Compound & Symmetry & Case & Theory & Remark & Result \\
\hline
near-interface Ga vacancy, SiO2 on the polar faces of Al0.25Ga0.75N & - & depth 3.9 Å in Al0.25Ga0.75N, interface 2 = N-polar (000-1) Al0.25Ga0.75N meeting SiO2, 4 N nearest neighbours & TASK & one site in one model; the defect moves or rebonds away from this site; not converged with the cell's size; a broken-symmetry spin state; the same calculation in HSE06 missed its lab check & effective correlation energy U_eff at charge state +2 0.33 eV \\
amorphous Ga-Zn mixed oxide with a molar Ga-to-Zn ratio of 2:1 & - & O atom (bonded to 2 Ga and 1 Zn; 2.65 Å from the defect) at an O vacancy with one H 4.1 Å away (charge -1; as H on metal; the missing O was bonded to 2 Ga and 1 Zn; the metals nearest to the vacant site are Zn at 1.3 Å, Ga at 1.4 Å, Ga at 2.5 Å, Ga at 3.3 Å and Ga at 3.7 Å) & DFT (r2SCAN) & not checked against measurements; a learned potential made the glass; metals trap two of the electrons; includes a lasting rearrangement of the glass; without the cell's charged background, about 0.2 eV higher per unit of positive charge; with the core hole its sign may differ & initial-state O 1s core-level binding energy shift relative to the O average in the defect-free film -0.16 eV; initial-state oxygen 1s core-electron binding energy minus that of the same atom without the defect -0.23 eV \\
AlN (aluminum nitride) & - & Y–Zn defect pair (Y_Al–Zn_Al), charge state -1 & DFT (r2SCAN) & - & Bader partial charge q on one nitrogen atom lying 1.4 Å from the defect center -2.13 e; Bader partial charge q on one nitrogen atom lying 2.3 Å from the defect center -2.29 e; average net Bader charge of 2 nitrogen atoms at a distance of 2.5 Å from the defect centre -2.26 e; Bader partial charge q on one aluminum atom lying 2.7 Å from the defect center 2.41 e; average net Bader charge of 2 nitrogen atoms at a distance of 3.3 Å from the defect centre -2.29 e; Bader partial charge q on one nitrogen atom lying 3.4 Å from the defect center -2.26 e \\
Ru(0001) surface with a (2×2) overlayer of O in hcp hollows at 0.25 ML coverage & - & band of the rock of CH3 bonded to N (mixed with the antisymmetric N-C stretch of CH3 bonded to N; the 3rd highest in wavenumber of 3 such; one mode per cell) at the reacting site after the step Hf(NMe2)4 → Hf(NMe2)3* + NMe2*, supercell cross-section 1.0 nm² & r²SCAN+rVV10 & such values missed their lab check in r2SCAN+rVV10; the product may have lower forms & harmonic vibrational frequency 1036 cm^-1; harmonic wavenumber with deuterium substituted for hydrogen 803 cm^-1 \\
bare (-111) surface of monoclinic HfO2 & - & C atom (bonded to H and 2 C; one of 5 alike) of intact adsorbed aniline, adsorption density 0.76 nm⁻² & HSE06 ΔSCF on r²SCAN+rVV10 geometries & not checked against measurements & core-electron binding-energy shift of C 1s relative to C bonded to H and 2 C in aniline vapour, averaged over 5 such atoms 0.09 eV \\
SiH3CH3* → CH3* + SiH3* on Co/Si-terminated CoSi2(110) & - & - & harmonic transition-state theory on optB88-vdW//rev-vdW-DF2 & the same calculation in rev-vdW-DF2 missed its lab check on barriers; it probably has a faster way to split; only an estimate, as no saddle converged & log10(k1/s⁻¹), forward step, T = 200 °C 3.4; log10(k1/s⁻¹), forward step, T = 300 °C 4.7; log10(k1/s⁻¹), forward step, T = 400 °C 5.5; log10 of the reverse rate coefficient in s⁻¹ per surface site at 300 °C, for unit coverages of the reacting species 0.8; log10 of the reactive sticking coefficient at 300 °C -7.0 \\
bromellite (beryllium oxide) & - & diffusion of interstitial Cr, path: the lowest for long-range travel, charge 0 & DFT (r2SCAN) & not checked against measurements & migration energy 1.62 eV; volume of migration, defined as +∂Em/∂p 1.8 Å³ \\
diamond cubic Si & Fd-3m & Ge on Si's site next to Te on Si's site, charge +1, spin 1/2, about C3v symmetry, nucleus: Si with 4 Si at 2.36 Å, 4.47 Å from the atom with the most spin, mean of 3 alike & hybrid DFT (HSE06) & probably depends on the cell's size; sensitive to the k-mesh; the isotropic part lacks core polarization & eigenvalue of A(²⁹Si) closest to zero -15.0 MHz; median-magnitude eigenvalue of A(²⁹Si) -15.3 MHz; ²⁹Si principal hyperfine coupling constant of largest magnitude -15.4 MHz \\
the reaction HCOOH* → COOH* + H* on Rh(111) precovered with 9.9 F per nm² & - & 1.01 nm² cell & harmonic transition-state theory on r²SCAN+rVV10//rev-vdW-DF2 & the same calculation in rev-vdW-DF2 missed its lab check on clean surfaces' barriers; the barrier may be too high, as the path starts above the reactants' lowest state; any barrier to entering the layer is left out; the slab's lower magnetic state isn't used & log10 of the probability of reaction per impinging gas molecule at 300 °C, provided the layer does not block it -0.1 \\
HfN (hafnium nitride) & Fm-3m & Fe atom occupying a N lattice site (Fe_N), chemical potentials bounded by the elemental phases or spontaneous vacancy formation, competing compounds not considered & RPBE on r²SCAN geometries & not checked against measurements & solution energy of Fe under Hf-rich conditions, relative to bulk Fe 2.77 eV; solution energy of Fe under N-rich conditions, relative to bulk Fe 3.54 eV \\
single interstitial Ni atom in a-SiBCN:H with 8% H & - & charge q = -1, EF − E_VBM = Eg/2, mean of the per-cell minimum-energy sites & HSE06 on r²SCAN geometries & not checked against measurements; the glass is a bond-switching model; the guest binds to a flaw of the glass in some cells; the glass settled further in some cells & solution energy relative to a free Ni atom -2.51 eV \\
decomposition of surface-bound NH3 to surface-bound NH2 and H on Mo(321) with 6.3 coadsorbed I atoms per nm² & - & cell cross-section 1.11 nm^2 & RPBE//rev-vdW-DF2 & the barrier may be too high, as the path starts above the reactants' lowest state; the layer rearranges into a higher form than its reference, and a lower one may exist; any barrier to entering the layer is left out & apparent activation energy relative to the gas-phase reactant 0.90 eV \\
Hf0.5Zr0.5O2 + 3.12 at.% Si + 3.12 at.% Ce (cation basis), orthorhombic Pbca, antipolar & - & fully relaxed, single Hf15Zr15SiCeO64 SQS & HSE06 on r²SCAN+rVV10 geometries & not checked against measurements & calculated bandgap (counting any defect levels) 3.99 eV \\
amorphous In-Zn oxide (In:Zn = 1:3) & - & Zn atom (bonded to 4 O at 1.88 to 2.19 Å), defect-free, quenched sample 6 & DFT (r2SCAN) & such values missed their lab check; a learned potential made the glass & QCC C_Q for Zn-67 30.8 MHz; quadrupolar asymmetry parameter ηQ 0.52 \\
corundum (alumina) & - & C–Mg defect pair (C_Al–Mg_Al), charge +3, spin 3/2, about C1 symmetry, nucleus: Al with 6 O at 1.83 to 2.02 Å, 2.02 Å from the atom with the most spin & hybrid DFT (HSE06) & the ground state is unsure; the isotropic part lacks core polarization & ²⁷Al isotropic hyperfine coupling constant -11.2 MHz; b(²⁷Al) = (A∥ − A_iso)/2 -0.14 MHz \\
NiCl2(10-14) with one added NiCl2 unit & - & reaction Ni(THF)2* + 2 Cl* → NiCl2(THF)2(g) at the added Ni atom (originally bonded to 4 Cl), 1.44 nm² cell & ωB97M-V//r²SCAN+rVV10 & not checked against measurements & ΔE_des of the etch product 2.14 eV \\
NiF2(110) & - & reaction Ni* + 2 F* + CH3OH(g) → Ni vacancy + NiF(OCH3)(g) + HF(g) at a top Ni atom (originally bonded to 5 F), 1.20 nm² cell & ωB97M-V//r²SCAN+rVV10 & r2SCAN+rVV10 missed its lab check on which materials etch & overall reaction energy per removed atom 5.80 eV \\
TaAs (tantalum arsenide) & I41md & freestanding 1.17-nm-thick (001)-oriented thin film, 8 atomic layers thick, inequivalent surfaces, Ta-terminated top covered by an ordered hydrogen overlayer at 8.4 atoms nm⁻², T = 300 K, current ∥ the less conductive in-plane ⟨100⟩ axis & RPBE on rescaled r²SCAN geometries & not checked against measurements; for the clean film: a lower magnetic state may have been missed & ballistic conductance ratio G/G_clean (same crystallographic direction) 1.07 \\
reaction Ir(EtCp)(chd)* → Ir(EtCp)* + chd* on Ir(211) precovered with 7.7 CO per nm² & - & 1.82 nm² cell, chd: 1,3-cyclohexadiene & optB88-vdW//rev-vdW-DF2 & the same calculation in rev-vdW-DF2 missed its lab check on clean surfaces' barriers; the barrier may be far too high, as the path may not begin at the reactant's lowest pose; the saddle has no imaginary mode on a rigid slab; the clean surface's value is doubtful & coverage-induced shift of the transition-state energy from its clean-surface value, both relative to the gas phase 3.32 eV \\
layered hexagonal (held flat) AlN with Ca on 16.7% of the cation sites and Si on 16.7% of the cation sites & - & clamped to the wurtzite phase's (0001) plane at +1% biaxial strain, one quasi-random Al32Ca8Si8N48 cell & r²SCAN+rVV10 & not checked against measurements & energy relative to the wurtzite film 425.5 meV per formula unit \\
rutile TiO2 with 1 Gd for Ti and 1 F for O in 16 formula units & - & lowest arrangement found, stress-free, space group Cm, the ideal rutile cell's axes a ≤ b, single domain at 0 K and fixed strain & DFT (LDA) & the same calculation in r2SCAN+rVV10 missed its lab check; the rutile cell can't hold a distortion that may lower it; the cell is polar, so this may be a frozen ferroelectric's response; undoped rutile TiO2 comes out much too soft & dielectric constant along c between fields of ±1 MV/cm 218; change in c-axis polarization from 0 to 1 MV/cm 19.19 μC/cm2; energy-storage density W at E = 1 MV/cm (E ∥ c) 9.31 J/cm³ \\
a shorted capacitor of polar (Pca21) Hf0.5Zr0.5O2 (001) between W(110) electrodes & - & 8 cation planes thick, ordered alloy, bcc W strained to fit the film, abrupt single-domain model, polarization counted from cubic fluorite, with Mo in place of the metal of the electrode's first plane at its top interface, polarized away from the top interface, planes counted from the interface that the polarization points away from & r²SCAN+rVV10 & not checked against measurements & average cation Bader charge in cation layer 1 2.45 e; average cation Bader charge in cation layer 2 2.67 e; average cation Bader charge in cation layer 3 2.67 e; average cation Bader charge in cation layer 4 2.67 e; average cation Bader charge in cation layer 5 2.67 e; average cation Bader charge in cation layer 6 2.67 e \\
h-boron nitride & - & Be–vacancy defect pair (Be_B–Vac_B), at the measured lattice, charge -1, spin 1/2, about C1 symmetry, nucleus: Be with 3 N at 1.58 to 1.75 Å, part of the defect, 2.77 Å from the atom with the most spin & PBEsol on HSE06 geometries & - & ⁹Be isotropic hyperfine interaction constant a -0.22 MHz; ⁹Be dipolar HFC constant A_dip (A∥ = A_iso + 2A_dip) -0.41 MHz; ⁹Be quadrupole coupling constant 1.92 MHz; spin density integrated over the atom's Voronoi cell 0.003 electrons \\
bare Pt(111) & - & surface Pt atom (bonded to 9 Pt, and to N of the adsorbate; 0.2 Å above the adsorbate-free surface's top heavy atom) beside intact adsorbed SiMe3(NMe2), coverage 0.94 per nm² & PBEsol ΔSCF on r²SCAN+rVV10 geometries & its lab check passed, but had no case like this & Pt 4f7/2 BE (vs. EF, one-point calibration to experiment) 71.06 eV; XPS chemical shift of Pt 4f7/2 from the substrate component -0.01 eV \\